crystal; space group; method; result
Hg2Cl; I4/mmm, no. 139; r2SCAN+D3; density 8.92 g/cm³
Ni3Pd; R-3m, no. 166; DFT (r2SCAN); "density 9.93 g/cm³; cohesive energy 4.47 eV/atom; states at Fermi level 1.019 per eV per atom"
C3H3S2I; Cmcm; r2SCAN+D4; "density 2.29 g/cm³; energy above competing phases 165 meV/atom"
LiBC; F-43m, no. 216; DFT (PBE); "density 2.61 g/cm³; energy above competing phases 595 meV/atom; cohesive energy 5.03 eV/atom"